Computed values

At the LDA level, rhombohedral Na$_{2}$Sb$_{2}$SeS$_{3}$ in No. 166 (remark: doubtful: the cell's symmetry or starting geometry may have kept it from a lower structure) shows a calculated band gap of 0.8 eV.
According to HSE06, Hg2Zn3Se2STe2 in P1 (Cm order with 46% unlike pairs) has a calculated band gap of 0.9 eV.
According to MS-PBEl, tetragonal NiFe$_{3}$Co$_{4}$ in No. 115 (P = 6 GPa) has a calculated band gap of 0.0 eV.
At the GW (G0W0 from r2SCAN) level, monoclinic SrGe$_{2}$I$_{6}$ in No. 12 (+1% equibiaxial strain in (001)) shows a calculated band gap of 3.4 eV.
At the SCAN level, hexagonal TaLiO$_{2}$ in No. 194 shows a calculated band gap of 2.1 eV.
At the PBEsol level, Ca3Al3Sn2SbO14 in P321 shows a calculated band gap of 2.6 eV.
According to PBEsol+DMFT, Fe2PdPtTe8 in C2/m (-1% biaxial strain in the (001) plane) has a calculated band gap of 0.0 eV.
At the HSE06 level, tetragonal Cu$_{5}$MnP in No. 123 shows a calculated band gap of 0.0 eV.
In experiments on unstrained AsSe (amorphous), the optical gap is 1.55 eV (298 K, photon energy where absorption coefficient is about 8 cm-1, optical transmission). At the LDA level, monoclinic arsenic monoselenide in No. 14 (-2% axial strain in the [010] direction) shows a calculated band gap of 1.0 eV.
At the HSE06 level, MgGa2SnN4 in Pmm2 (-3.6% uniaxial strain along [010]) shows a calculated band gap of 1.8 eV.
According to r2SCAN+D3(BJ), orthorhombic C$_{4}$H$_{6}$O$_{2}$ in No. 43 has a calculated band gap of 5.2 eV.
According to r2SCAN+SOC, orthorhombic Au$_{5}$CaSi$_{2}$ in No. 71 (-1% axial strain in the [010] direction) has a calculated band gap of 0.0 eV.
According to r2SCAN+D3(BJ), triclinic Pt$_{2}$V$_{2}$S$_{6}$TeSe in No. 1 has a calculated band gap of 0.0 eV.
According to r2SCAN-L, tetragonal Au$_{4}$ScCa$_{3}$ in No. 123 (-4.5% biaxial (001) strain at constant perpendicular cell length) has a calculated band gap of 0.0 eV.
At the HISS level, triclinic C$_{10}$H$_{8}$Cl$_{2}$F$_{2}$N$_{2}$Pt in No. 2 (P = 1 GPa) shows a calculated band gap of 4.2 eV.
According to rMS-RPBEl, orthorhombic Al$_{2}$NiV$_{2}$B$_{2}$ in No. 65 (-3% equibiaxial strain in (001)) has a calculated band gap of 0.0 eV.
According to r2SCAN, monoclinic BeSnPBi in No. 9 (remark: doubtful: the gap is so narrow that the bands may be crossed or inverted) has a calculated band gap of 0.1 eV.
At the evGW0@r2SCAN level, Li2CaPH in Cmcm (on the lattice of Li2SrPH) shows a calculated band gap of 2.6 eV.
At the PBEsol level, Ag3NbSeTe3 in R3m shows a calculated band gap of 0.9 eV.
At the HISS+SOC level, rhombohedral Pd$_{4}$CaO$_{8}$ in No. 166 (at the lattice parameters of BaPd$_{4}$O$_{8}$) (remark: doubtful) shows a calculated band gap of 1.5 eV.
When unstrained Mo (Im-3m) is measured, the band gap is 0 eV (a metal, no gap). According to r2SCAN+rVV10, molybdenum (-1.2% axial strain in the [001] direction) has a calculated band gap of 0.0 eV.
At the r2SCAN level, tetragonal RhIrFe$_{4}$Si$_{2}$ in No. 115 shows a calculated band gap of 0.0 eV.
At the SCAN0 level, tetragonal ZnBe$_{4}$S$_{5}$ in No. 119 shows a calculated band gap of 5.0 eV.
According to HSE06, monoclinic YbLaH$_{2}$O$_{4}$ in No. 6 (-2.4% equibiaxial strain in (100)) (remark: 4f levels left out) has a calculated band gap of 5.5 eV.